Calculated properties

Ra2Ni9B6 in R-3c; r2SCAN; G 59 GPa; Young's modulus (Y) 157 GPa
NaSc3Hf2N6 in P-3m1; r2SCAN; E_form -1.93 eV/atom